Q: What does r2SCAN meta-GGA give for anatase-phase TiO2 (space group I41/amd) with 3.12% of the O atoms replaced by F (1.8×10²¹ cm⁻³) (periodic array of neutral dopants, at the undoped r2SCAN lattice, site symmetry mm2) (remark: not checked against measurements)?
A: The average distance from F to its nearest neighbors is 2.080 angstrom, the length of the shortest bond to fluorine is 2.013 angstrom, the max. F NN distance is 2.214 angstrom, the off-centre displacement of fluorine is 0.10 angstrom and the mean undoped-host bond length at the substitution site is 1.951 angstrom.